First-principles data

- tetragonal Hf2IrSi2 (P4/mbm, No. 127): PET-MAD-S 1.6 (machine-learned potential) formation energy -1.03 eV per atom
- wolframite InTaO4 (P2/c), Au substituting for In, 1 in 4: HSE06 hybrid DFT computed widest gap near the Fermi level 2.032 eV, computed gap between filled and empty levels 1.391 eV
- monoclinic Ba2AgB2S6 (C2/m, No. 12): HSE06 hybrid DFT (remark: doubtful: it includes the strain energy of another functional's geometry) formation energy -1.10 eV per atom
- La2GaAl5 (Amm2), (010) surface, 9.9 Å film: HSEsol+SOC work function 3.49 eV
- orthorhombic BaCaSn2O6 (Pmn2_1, No. 31), neutral vacancy on the oxygen sublattice (V_{O}) (site 1 of 4), supercell size: 40 atoms: HISS computed widest gap near the Fermi level 2.397 eV, computed gap between filled and empty levels 1.752 eV
- trigonal Si2GeSn (P3m1, No. 156), neutral vacancy on the tin sublattice (V_{Sn}) (next to 4 Si), 36-atom cell, chemical potentials of the pure elements: r2SCAN meta-GGA (remark: doubtful) formation energy 3.00 eV
- monoclinic Sc2C3N6 (C2/m, No. 12), neutral vacancy on the carbon sublattice (V_{C}) (site 1 of 2), supercell size: 33 atoms: r2SCAN meta-GGA mean outward shift of the defect site's first shell of neighbours -0.635 Å, largest shift of a host atom 0.637 Å
- Sn6Ge5Si (P3m1), Sb substituting for Sn (site 4 of 6), 1 in 24: BEEF-vdW (remark: doubtful: it includes the strain energy of another functional's geometry) substitution energy 0.13 eV
- monoclinic In6Al4P7NAs2 (Pm, No. 6): PET-OMAD-S (machine-learned potential) formation energy -0.25 eV per atom
- Sr8AsP5 (I-4), Ca substituting for Sr (site 1 of 2), 6.25% Ca: DFT (PBEsol) density of states within about 0.4 eV of the Fermi level 0.828 states/eV per atom
- Ni3V2O8 (Cmce), F substituting for O (site 2 of 3), 1 in 16: r2SCAN+rVV10 (remark: doubtful: the run may have ended in a false, metastable or unconverged electronic or spin state) net spin moment of the cell 13 μB
- trigonal MgLaAg (P31m, No. 157), cadmium substitutional on silver (Cd_{Ag}) (next to 3 La and 6 Mg), 1/9 substitution: SG4 density of states within about 0.4 eV of the Fermi level 0.945 states/eV per atom